{"compound": "galena (PbS)", "space_group": "Fm-3m", "system": "+0.5% biaxial strain in the (110) plane", "method": "AM05", "lowest optical phonon frequency at Γ (imaginary shown as negative) [cm^-1]": 71.30}
{"compound": "Mo-Pt-Co compound MoPtCo", "space_group": "Cmmm", "method": "SevenNet-l3i5 (machine-learned potential)", "lowest optical phonon frequency at Γ (imaginary shown as negative) [cm^-1]": 58.46}
{"compound": "BaAuRhP2", "space_group": "I-4m2", "method": "r²SCAN", "lowest optical phonon frequency at Γ (imaginary shown as negative) [cm^-1]": 41.01}
{"compound": "TaNi7", "space_group": "P-6m2", "method": "PBEsol", "lowest optical phonon frequency at Γ (imaginary shown as negative) [cm^-1]": 109.9}
{"compound": "U-Ga compound UGa2", "space_group": "P6/mmm", "method": "r²SCAN", "remark": "doubtful: the cell's symmetry or starting geometry may have kept it from a lower structure", "lowest optical phonon frequency at Γ (imaginary shown as negative) [cm^-1]": 118.2}
{"compound": "CuMnO2 (copper manganese oxide)", "space_group": "R-3m", "method": "SevenNet-0 (machine-learned potential)", "lowest optical phonon frequency at Γ (imaginary shown as negative) [cm^-1]": -139.3}
{"compound": "CdIrNiGa", "space_group": "F-43m", "method": "PBEsol", "lowest optical phonon frequency at Γ (imaginary shown as negative) [cm^-1]": 127.3}
{"compound": "Mg6S4SeTe", "space_group": "Cm", "method": "PET-OMat-S (machine-learned potential)", "lowest optical phonon frequency at Γ (imaginary shown as negative) [cm^-1]": 43.82}
{"compound": "C9H8INO2S", "space_group": "P-1", "method": "PET-MAD-S 1.6+D3(BJ) (machine-learned potential)", "lowest optical phonon frequency at Γ (imaginary shown as negative) [cm^-1]": 35.83}
{"compound": "Hf-Rh compound HfRh", "space_group": "P4/mmm", "method": "PET-OMat-S (machine-learned potential)", "lowest optical phonon frequency at Γ (imaginary shown as negative) [cm^-1]": 131.4}
{"compound": "Ca2MgAuN", "space_group": "P4/mmm", "method": "HSE06", "lowest optical phonon frequency at Γ (imaginary shown as negative) [cm^-1]": 58.57}
{"compound": "As4Si3", "space_group": "P-43m", "method": "PET-MAD-S 1.6 (machine-learned potential)", "lowest optical phonon frequency at Γ (imaginary shown as negative) [cm^-1]": 97.82}
{"compound": "Co-Ag-Cu compound Co6AgCu", "space_group": "C2/m", "method": "PBEsol", "lowest optical phonon frequency at Γ (imaginary shown as negative) [cm^-1]": 115.7}
{"compound": "CGeSi8", "space_group": "R3m", "method": "PBEsol", "lowest optical phonon frequency at Γ (imaginary shown as negative) [cm^-1]": 68.05}
{"compound": "hexagonal La2O2S", "method": "MACE-MPA-0 (machine-learned potential)", "lowest optical phonon frequency at Γ (imaginary shown as negative) [cm^-1]": 86.29}
{"compound": "LaZrN2", "space_group": "R-3m", "method": "PET-MAD-S 1.6 (machine-learned potential)", "lowest optical phonon frequency at Γ (imaginary shown as negative) [cm^-1]": 119.4}
{"compound": "Co-Cu compound CoCu", "space_group": "P-3m1", "method": "PBEsol", "lowest optical phonon frequency at Γ (imaginary shown as negative) [cm^-1]": 72.63}
{"compound": "YScGaN3", "space_group": "Imm2", "method": "PBEsol", "lowest optical phonon frequency at Γ (imaginary shown as negative) [cm^-1]": -163.6, "average ε∞": 9.972, "directionally averaged long-wavelength refractive index": 3.158}
{"compound": "Ba2TaSnO6 (barium tantalum tin oxide)", "space_group": "P4/mmm", "method": "SevenNet-l3i5 (machine-learned potential)", "lowest optical phonon frequency at Γ (imaginary shown as negative) [cm^-1]": 78.16}
{"compound": "Zr2VMnGe2 (zirconium vanadium manganese germanide)", "space_group": "P-4m2", "method": "PBEsol", "remark": "doubtful", "lowest optical phonon frequency at Γ (imaginary shown as negative) [cm^-1]": 88.52}
{"compound": "Y-Ti-Li compound Y2TiLi6", "space_group": "P6/mmm", "method": "MACE-MPA-0 (machine-learned potential)", "lowest optical phonon frequency at Γ (imaginary shown as negative) [cm^-1]": 14.16}
{"compound": "MgBeMn4Se6 (magnesium beryllium manganese selenide)", "space_group": "P3m1", "method": "SevenNet-0 (machine-learned potential)", "lowest optical phonon frequency at Γ (imaginary shown as negative) [cm^-1]": 26.86}
{"compound": "SrAl2ZrO6 (strontium aluminum zirconium oxide)", "space_group": "R32", "method": "SevenNet-l3i5+D3(BJ) (machine-learned potential)", "lowest optical phonon frequency at Γ (imaginary shown as negative) [cm^-1]": -212.0}
{"compound": "SrCuO2 (strontium copper oxide)", "space_group": "Cmmm", "method": "r²SCAN", "lowest optical phonon frequency at Γ (imaginary shown as negative) [cm^-1]": 101.7}